Simulation summary

Y4RuRh [I41/amd] by r²SCAN => atomic volume 25.8 Å3/atom
Ca2VPt7P3 [I-4m2] by r²SCAN => atomic volume 16.8 Å3/atom
Nb2Pd [P4/nmm] by r²SCAN => atomic volume 17.0 Å3/atom
Sr14Sn3P12 [R3] by r2SCAN+rVV10 => atomic volume 27.5 Å3/atom
Mg2In3TiS8 [R-3m] by r²SCAN => atomic volume 21.9 Å3/atom
Ca2CuAg [Amm2] by r²SCAN => atomic volume 25.3 Å3/atom
NiIr3Sb8 [P2/m] by r²SCAN => atomic volume 22.4 Å3/atom
Cs2MgPu2S6 [C2/m] by r2SCAN+rVV10 => atomic volume 29.9 Å3/atom
SrVCoAs2 [I-4m2] by r²SCAN => atomic volume 20.0 Å3/atom
Ce2(CN2)NBr [Cmmm] by r²SCAN => atomic volume 18.1 Å3/atom
Pd15Ga4Bi [P4/mmm] by r²SCAN => atomic volume 15.2 Å3/atom
Zr4TiCu [P4/mmm] by r²SCAN => atomic volume 20.5 Å3/atom
SrSiF6 [Fm-3m] by r²SCAN => atomic volume 17.2 Å3/atom
Ba2Mg2Bi2Sb [C2/m] by r2SCAN+rVV10 => atomic volume 35.4 Å3/atom
Ag2MnO2(PO4) [C2/m] by r2SCAN+U => atomic volume 12.0 Å3/atom
ZrIn [P4/mmm] by r²SCAN => atomic volume 21.9 Å3/atom